{"formula": "Cu", "sg": "Fm-3m, cubic", "case": "(111) cleavage through a layer of substitutional Mn on Cu sites, 1 Mn per 2 primitive in-plane unit cells (planar density 9.04 × 10¹⁴ cm⁻²), electrically neutral cell, fracture plane between layers initially 2.06 Å apart", "xc": "r²SCAN+rVV10 on r²SCAN geometries", "remark": "the same calculation in r2SCAN missed its lab check", "change in relaxed work of separation per Mn atom (bulk-to-surface segregation energy, negative if embrittling) [eV]": -0.06, "relative change in relaxed work of separation with respect to the pure crystal [%]": -2.3}